Ti3WCN [Amm2] was studied in optB88-vdW, where its ΔEf equals -0.88 eV atom⁻¹. Within optB88-vdW, ordered In0.5Al0.5P0.5As0.5 [Pmc2_1] is found to have a ΔEf of -0.42 eV atom⁻¹. Within DFT (PBEsol), Zr2Hf2CN3 [Pmmm] is found to have a ΔEf of -1.70 eV atom⁻¹. ZnRuCs2C6N6 [Fm-3m] was studied in DFT (LDA) (remark: doubtful: it includes the strain energy of another functional's geometry), where its ΔEf equals -0.25 eV atom⁻¹. Within DFT (PBEsol), AlHf4PC2 [P-6m2] is found to have a ΔEf of -0.94 eV atom⁻¹. ordered Mg0.25Zn0.5Cd0.25S0.5Se0.5 [Pm] was studied in PBEsol+D3(BJ), where its ΔEf equals -0.82 eV atom⁻¹. La6CoO12 (lanthanum cobalt oxide) [R-3] was studied in DFT (PBEsol), where its ΔEf equals -2.83 eV atom⁻¹. PtCuAl2 intermetallic [I4/mmm] was studied in hybrid DFT (HSE06) (remark: doubtful: it includes the strain energy of another functional's geometry), where its ΔEf equals -0.76 eV atom⁻¹. BaCa4Bi2O2 (barium calcium bismuth oxide) [Pmm2] was studied in DFT (r2SCAN), where its ΔEf equals -1.92 eV atom⁻¹. CuAuSn intermetallic [F-43m] was studied in DFT (r2SCAN), where its ΔEf equals -0.03 eV atom⁻¹. VRh2Cu intermetallic [Ama2] was studied in DFT (r2SCAN), where its ΔEf equals -0.27 eV atom⁻¹. Ti4AsPS4 [P2/m] was studied in rVV10, where its ΔEf equals -1.21 eV atom⁻¹.